DFT results

compound & system & method & remark & result \\
\hline
α-quartz SiO2(10-10) with 7.6 vicinal silanols per nm² & Cl atom (bonded to Al; accepting an H bond from O; one of 2 alike) of intact adsorbed AlCl3, coverage = 0.76/nm2 & PBEsol ΔSCF on r²SCAN+rVV10 geometries & not checked against measurements & Cl 2p3/2 XPS chemical shift referenced to the Cl atom bonded to Al in the free AlCl3 molecule -1.39 eV \\
bare (0001)-oriented β-Si3N4 surface & Cl atom (bonded to Si, and to Si of the surface; Cl-Si 2.18 Å, Cl-surface Si 2.19 Å; one of 2 alike) of intact adsorbed Si2Cl6, coverage = 0.67/nm2 & PBEsol ΔSCF on r²SCAN+rVV10 geometries & not checked against measurements; the surface is metastable, as it has a lower form; partly dissociated, with a bond stretched by over 18%; at best metastable, as a reacted form is lower & Cl 2p3/2 XPS chemical shift referenced to the Cl atom bonded to Si in the free Si2Cl6 molecule -0.50 eV \\
In2O3(111) (bixbyite, hydroxylated, bridging OH: 3.4 nm⁻²) & Cl atom (in AlCl2; bonded to Al) of the adsorbed product of the step O-H* + AlCl3 → O-AlCl2* + HCl, coverage = 0.56/nm2 & r²SCAN ΔSCF on r²SCAN+rVV10 geometries & not checked against measurements; the product may have lower forms & Cl 2p3/2 XPS chemical shift referenced to the Cl atom bonded to Al in the free AlCl3 molecule -3.20 eV; initial-state component of the Cl 2p3/2 binding energy shift with respect to Cl bound to Al in gaseous AlCl3 -2.18 eV; Cl 2p3/2 core-level shift minus its initial-state part, relative to Cl bonded to Al in gas-phase AlCl3 -1.02 eV \\
clean (001)-oriented monoclinic HfO2 surface & Cl atom (bonded to Si; Cl-Si 2.03 Å; one of 2 alike) of intact adsorbed Si2Cl6, coverage = 0.95/nm2 & PBEsol ΔSCF on r²SCAN+rVV10 geometries & not checked against measurements; the surface is metastable, as it has a lower form; at best metastable, as a reacted form is lower & Cl 2p3/2 XPS chemical shift referenced to the Cl atom bonded to Si in the free Si2Cl6 molecule -1.54 eV \\